Simulation summary

formula  case  theory  shortest bond length from Al to the ligand's carbonyl O [Å]  longest bond length from Al to the ligand's carbonyl O [Å]  shortest aluminum–water bond length [Å]  longest Al–O(aqua) distance [Å]
aqueous [Al(C5HF6O2)(H2O)4]²⁺  octahedral, singlet, ligand bound by 2 carbonyl O; ligand, in any protonation state: hexafluoroacetylacetonate  B3LYP-D4/C-PCM with no outer waters  1.873  1.886  1.895  1.917